DFT results

## ordered GaTe0.5Se0.25S0.25, nanosheet
r²SCAN results
remark: doubtful
ionisation energy: 5.12 eV

## ordered Hg0.5Zn0.5S0.5Se0.5(11-20) in P3m1, 4.0 Å film
rSCAN results
ionisation energy: 6.02 eV

## ferroelectric orthorhombic HfO2(100), 7.8 Å film
PBEsol results
ionisation energy: 7.24 eV

## InGaS3(10-10) in R32, 7.4 Å film
PBE+D4 results
ionisation energy: 6.30 eV

## ordered In0.5Al0.5N(110) in I-42d, 10.0 Å film
PBEsol results
ionisation energy: 5.39 eV

## Pb3SSe2(11-20) in P-3m1, 8.7 Å film
HSE06@PBE results
ionisation energy: 5.19 eV

## ordered Ga0.2Al0.8P0.8As0.2(11-20) in R3m, 5.8 Å film
HSE06 results
ionisation energy: 5.97 eV

## ordered Sn0.5Ge0.5Se in Pmc21, nanosheet, 1 layer
rev-vdW-DF2 results
remark: doubtful
ionisation energy: 4.88 eV

## Al5PAs3Sb in R3m, (11-20) surface, 8.1 Å film
LDA results
ionisation energy: 5.21 eV

## TiWO5 in Pmn21, (100) surface, 5.7 Å film
revPBE results
ionisation energy: 6.71 eV

## MgSn3O4 in I4mm, nanosheet, 2 layers
LDA results
remark: doubtful
ionisation energy: 5.39 eV

## TiS2 in P63/mmc, nanosheet, 1 layer
rVV10 results
ionisation energy: 6.86 eV

## InGaAlSb3(100) in Imm2, 8.9 Å film
PBE results
ionisation energy: 4.63 eV

## chalcopyrite AgGaS2(110), 10.0 Å film
PBEsol results
ionisation energy: 5.98 eV

## ordered Mg0.5Cd0.5S0.5Se0.5(11-20) in P3m1, 10.4 Å film
PBE0@PBE results
ionisation energy: 6.88 eV

## β-Cu2HgI4 in I-42m, (101) surface, 16.7 Å film
LDA results
ionisation energy: 5.50 eV